First-principles data

Within DD-RSH-CAM (Thomas-Fermi range), amorphous In-Hf-Zn oxide (In:Hf:Zn = 3:1:2) (remark: a learned potential made the glass; not checked against measurements; this method's gaps are too wide, to judge by measurements on In-Ga-Zn oxides; larger cells give narrower gaps) is found to have a calculated Eg with tail states of 3.97 eV.

am-La2Hf2O7 was studied in HSE06 on r2SCAN+rVV10 cells (remark: a learned potential made the glass), where its calculated gap including Urbach-type tail states equals 5.19 eV.

Within G0W0 from r2SCAN, amorphous Ga_1Zn_1O_x (remark: a learned potential made the glass; larger cells give narrower gaps) is found to have a calculated Eg with tail states of 3.60 eV.

Within HISS, amorphous In_5Ti_1O_x (remark: a learned potential made the glass; not checked against measurements; larger cells give narrower gaps) is found to have a calculated Eg with tail states of 3.57 eV.

Within HISS, amorphous In_5Sn_1O_x (remark: a learned potential made the glass; not checked against measurements; larger cells give narrower gaps) is found to have a calculated Eg with tail states of 2.85 eV.

amorphous Sn_2Zn_1O_x was studied in HSE06 (remark: a learned potential made the glass; not checked against measurements; this method's gaps are too narrow, to judge by measurements on In-Ga-Zn oxides; larger cells give narrower gaps), where its calculated Eg with tail states equals 2.21 eV.

amorphous In-Ga-Zn oxide (In:Ga:Zn = 5:1:3) was studied in TASK (remark: a learned potential made the glass; this method's gaps are too narrow, to judge by measurements; larger cells give narrower gaps), where its calculated Eg with tail states equals 1.99 eV.

Within HSE06, amorphous Ga_5Zn_1O_x (remark: a learned potential made the glass; this method's gaps are too narrow, to judge by measurements; larger cells give narrower gaps) is found to have a calculated Eg with tail states of 3.41 eV.

amorphous SiO2 of ordinary density, built by bond switching was studied in HSE06 on r2SCAN+rVV10 cells (remark: the glass is a bond-switching model), where its calculated gap including Urbach-type tail states equals 7.55 eV.

Within HSE06, amorphous In_5Sb_1O_x (remark: a learned potential made the glass; not checked against measurements; this method's gaps are too narrow, to judge by measurements on In-Ga-Zn oxides; larger cells give narrower gaps) is found to have a calculated Eg with tail states of 2.04 eV.

amorphous In-Ga-Zn-O (In:Ga:Zn = 1:2:1) was studied in DD-PBE0 (remark: a learned potential made the glass; larger cells give narrower gaps), where its calculated Eg with tail states equals 3.80 eV.

am-Nb2O5 was studied in DD-PBE0 on r2SCAN+rVV10 cells (remark: a learned potential made the glass), where its calculated gap including Urbach-type tail states equals 4.53 eV.

Within DD-RSH-CAM (Thomas-Fermi range), amorphous In-Ga-Zn-O (In:Ga:Zn = 5:1:6) (remark: a learned potential made the glass; this method's gaps are too wide, to judge by measurements; larger cells give narrower gaps) is found to have a calculated Eg with tail states of 3.73 eV.

amorphous In_2Ga_1O_x was studied in DD-PBE0 (remark: a learned potential made the glass; larger cells give narrower gaps), where its calculated Eg with tail states equals 3.22 eV.

porous organosilicate glass (SiCOH) with two methyl groups to three Si was studied in HSE06 on r2SCAN+rVV10 cells (remark: the glass is a bond-switching model), where its calculated gap including Urbach-type tail states equals 7.02 eV.

am-TiO2 was studied in DD-PBE0 on r2SCAN+rVV10 cells (remark: a learned potential made the glass), where its calculated gap including Urbach-type tail states equals 4.30 eV.

Within DD-PBE0 on r2SCAN+rVV10 cells, am-TeO2 (remark: a learned potential made the glass) is found to have a calculated gap including Urbach-type tail states of 4.42 eV.

Within DD-PBE0, amorphous In_1Sn_1O_x (remark: a learned potential made the glass; not checked against measurements; larger cells give narrower gaps) is found to have a calculated Eg with tail states of 2.75 eV.

amorphous In_5Zn_1O_x was studied in DD-RSH-CAM (Thomas-Fermi range) (remark: a learned potential made the glass; this method's gaps are too wide, to judge by measurements; larger cells give narrower gaps), where its calculated Eg with tail states equals 3.27 eV.

amorphous In-Si oxide (In:Si = 14:1) was studied in TASK (remark: a learned potential made the glass; not checked against measurements; this method's gaps are too narrow, to judge by measurements on In-Ga-Zn oxides; larger cells give narrower gaps), where its calculated Eg with tail states equals 2.03 eV.

amorphous In-Si-Zn-O (In:Si:Zn = 3:1:2) was studied in DD-PBE0 (remark: a learned potential made the glass; not checked against measurements; larger cells give narrower gaps), where its calculated Eg with tail states equals 3.53 eV.

Within G0W0 from r2SCAN, amorphous In-Ga-Zn-O (In:Ga:Zn = 1:4:1) (remark: a learned potential made the glass; larger cells give narrower gaps) is found to have a calculated Eg with tail states of 3.59 eV.

Within HISS, amorphous Al-Sn-Zn-O (Al:Sn:Zn = 1:2:4) (remark: a learned potential made the glass; not checked against measurements; larger cells give narrower gaps) is found to have a calculated Eg with tail states of 3.60 eV.

Within HISS, amorphous In-Sn-Zn-O (In:Sn:Zn = 4:1:1) (remark: a learned potential made the glass; not checked against measurements; larger cells give narrower gaps) is found to have a calculated Eg with tail states of 2.87 eV.